Calculated properties

Compound  Space group  System  Functional  Remark  Result  experimental value
NiB  Cmcm  -  PBEsol+DMFT  -  calculated band gap 0.00 eV  band gap 0 eV (metallic, no gap)
Sc4RuCu2Ga  R-3m  -  DFT-PBEsol  -  cell volume per atom 16.8 Å³ per atom  -
Y4CdAuZn2  P2/m  periodic 2/2 multilayer  MACE-MPA-0 (machine-learned potential)  -  GH 29.47 GPa; modulus of elasticity (Hill average) 76.07 GPa; Poisson's ratio (Hill) 0.291; polycrystalline longitudinal sound velocity 3.807 km/s; polycrystalline transverse sound velocity 2.068 km/s; θD^el 238.2 K  -
CaMgTaN3  C2  -  PET-MAD-S 1.6 (machine-learned potential)  -  θD^el 450.8 K  -
antiperovskite AlY3C  -  -  DFT-HSE06  doubtful: it includes the strain energy of another functional's geometry  ΔEf -0.57 eV per atom  -
MgPt2In  P4/mmm  -  DFT (LDA)  -  D(E) averaged from about 0.4 eV below to about 0.4 eV above EF 0.321 states/eV per atom  -
LaAgO3  Ama2  -  DFT-HSE06  -  absorption edge at α = 10 μm⁻¹ 2.998 eV; reflectance at 589 nm 19.48 %; refractive index at 589 nm 2.580; imaginary part of the refractive index at 589 nm 0.000; refractive index at 193 nm 1.788; imaginary part of the refractive index at 193 nm 0.191  -
Y2Pt4PbGe  P-6m2  periodic 2/2 multilayer  DFT-r2SCAN  -  calculated band gap 0.00 eV  -
W3Sn  Pm-3n  -  optPBE-vdW  -  cell volume per atom 17.1 Å³ per atom  -
yttrium diselenide  Immm  -  DFT-r2SCAN  -  refractive index at 193 nm 2.084; imaginary part of the refractive index at 193 nm 2.098  -
Cs2Al2BiAsH2  P3m1  periodic 2/2 multilayer  HISS  -  cell volume per atom 27.2 Å³ per atom  -
Ba2Mg4CoPt  Amm2  periodic 1/1 multilayer  MACE-MPA-0 (machine-learned potential)  -  cell volume per atom 26.9 Å³ per atom  -